{"formula": "Y3AgGa3Ge2", "sg": "P-62m", "xc": "r²SCAN", "interband imaginary permittivity ε″ at 0.5 eV": 42, "interband imaginary permittivity ε″ at 0.75 eV": 55, "interband imaginary permittivity ε″ at 1 eV": 36, "interband imaginary permittivity ε″ at 1.25 eV": 32, "interband imaginary permittivity ε″ at 1.5 eV": 29, "interband imaginary permittivity ε″ at 2 eV": 23}
{"formula": "La3CuAu2", "sg": "Cmmm", "xc": "r²SCAN", "interband imaginary permittivity ε″ at 3 eV": 6.5, "interband imaginary permittivity ε″ at 5 eV": 12}
{"formula": "Hf2AuGa2", "sg": "P4/mbm", "xc": "r²SCAN", "interband imaginary permittivity ε″ at 3 eV": 17, "interband imaginary permittivity ε″ at 5 eV": 10}
{"formula": "Ca2Zn2Ga", "sg": "Immm", "xc": "r²SCAN", "interband imaginary permittivity ε″ at 0.5 eV": 27, "interband imaginary permittivity ε″ at 0.75 eV": 33, "interband imaginary permittivity ε″ at 1 eV": 23, "interband imaginary permittivity ε″ at 1.25 eV": 38, "interband imaginary permittivity ε″ at 1.5 eV": 33, "interband imaginary permittivity ε″ at 2 eV": 18}